| crystal | case | theory | remark | N-H bond length (charge state 0) [Å] | harmonic N-H stretch wavenumber (charge state 0) [cm-1] | anharmonic N-H stretch wavenumber (charge state 0) [cm-1] | harmonic N-D stretch wavenumber (charge state 0) [cm-1] | anharmonic N-D stretch wavenumber (charge state 0) [cm-1] |
|---|---|---|---|---|---|---|---|---|
| •N≡Ga3 dangling bond with an added H, near the interface of Si3N4 on polar-face GaN | Si3N4/GaN interface 2, nitrogen-polar (000-1) orientation of the GaN, 1.0 Å into the GaN | r²SCAN | one site in one model; this method missed its lab check | 1.024 | 3338 | 3150 | 2439 | 2339 |
| O vacancy with added NH near the interface of Al2O3 on As-terminated In0.5Ga0.5As(001) | a-Al2O3, 1.0 Å from interface 1 = upper As-terminated In0.5Ga0.5As(001) surface in contact with Al2O3 | r²SCAN | one site in one model; this method missed its lab check | 1.014 | 3489 | 3317 | 2549 | 2458 |